Task: estimate the r2SCAN+rVV10 result for PuBr2F (P63/mmc).
Answer: cell volume per atom 25.4 Å^3/atom

Task: estimate the r²SCAN result for a random alloy of V0.25Mn0.75B2 (P6/mmm).
Answer: cell volume per atom 7.9 Å^3/atom